Calculated properties

TaAg (Cmme) / LDA / density of states within about 0.4 eV of the Fermi level: 0.696 states/eV per atom
bcc gold / r²SCAN / density of states within about 0.4 eV of the Fermi level: 0.268 states/eV per atom
Sr2AgMg (No. 11) / r2SCAN+D3(BJ) / density of states within about 0.4 eV of the Fermi level: 0.755 states/eV per atom
SrFeCoP2 (No. 119) / LDA / density of states within about 0.4 eV of the Fermi level: 0.534 states/eV per atom
Zr4S5Se2Te (No. 156) / BEEF-vdW / density of states within about 0.4 eV of the Fermi level: 0.262 states/eV per atom
CoAg2NiAl4 (No. 47) / rVV10 / density of states within about 0.4 eV of the Fermi level: 0.371 states/eV per atom / spin polarisation near the Fermi level: -10.49 % / largest spin moment on one atom: 0.466 μB
Zr2CuAs2 (No. 194) / SCAN+rVV10 / density of states within about 0.4 eV of the Fermi level: 0.506 states/eV per atom
hcp copper / SOGGA / density of states within about 0.4 eV of the Fermi level: 0.317 states/eV per atom
PdPtAuZn (No. 123), m/n superlattice, m = 2, n = 2 / r2SCAN+rVV10 / density of states within about 0.4 eV of the Fermi level: 0.590 states/eV per atom
MoWAg2CuAl3 (No. 99), m/n superlattice, m = 1, n = 1 / HSE06 (remark: doubtful: the average over energy may be far from the value at the Fermi level itself, and can even change the other way) / density of states within about 0.4 eV of the Fermi level: 0.397 states/eV per atom
YbNiPtAs2 (No. 123), m/n superlattice, m = 2, n = 2 / MS-B86bl / density of states within about 0.4 eV of the Fermi level: 0.536 states/eV per atom
TaNb2WGa2 (No. 99), m/n superlattice, m = 1, n = 1 / r2SCAN+rVV10 / density of states within about 0.4 eV of the Fermi level: 0.617 states/eV per atom
PdAg2Au2 (No. 59), m/n superlattice, m = 2, n = 2 / PBEsol (remark: doubtful) / density of states within about 0.4 eV of the Fermi level: 0.306 states/eV per atom
ZrPdPtSiGe (No. 21), m/n superlattice, m = 1, n = 1 / PBEsol / density of states within about 0.4 eV of the Fermi level: 0.563 states/eV per atom
BaSrGa6Al2 (No. 31), m/n superlattice, m = 2, n = 2 / mBEEF / density of states within about 0.4 eV of the Fermi level: 0.266 states/eV per atom
TaMo4 (No. 87) / PBEsol / density of states within about 0.4 eV of the Fermi level: 0.514 states/eV per atom
CaMgCu2 (No. 123) / HSE06 / density of states within about 0.4 eV of the Fermi level: 0.330 states/eV per atom
In2SeS (No. 123), m/n superlattice, m = 1, n = 1 / SG4 / density of states within about 0.4 eV of the Fermi level: 0.428 states/eV per atom
HfLi2Ag2Hg (Cm) / HISS / density of states within about 0.4 eV of the Fermi level: 0.329 states/eV per atom
Ta4WRu3 (P4/mmm) / PBEsol / density of states within about 0.4 eV of the Fermi level: 0.870 states/eV per atom / shear modulus (Hill average): 68.78 GPa / Young's modulus (Hill average): 190.2 GPa / elastic constant C11: 327.0 GPa / elastic constant C12: 286.2 GPa / elastic constant C13: 199.0 GPa
Fe3Ir4Cu (No. 123) / LDA (remark: not the ground state) / density of states within about 0.4 eV of the Fermi level: 1.181 states/eV per atom / spin polarisation near the Fermi level: -10.01 % / largest spin moment on one atom: 2.409 μB
In4HgSeTeS (No. 10), m/n superlattice, m = 1, n = 1 / BEEF-vdW / density of states within about 0.4 eV of the Fermi level: 0.349 states/eV per atom
Hf2Pd2Ni2ZnGa (P-4m2), 2 + 2 superlattice / HSE06 / density of states within about 0.4 eV of the Fermi level: 0.424 states/eV per atom
1T-niobium disulfide (No. 164) / LDA (VWN) / density of states within about 0.4 eV of the Fermi level: 0.531 states/eV per atom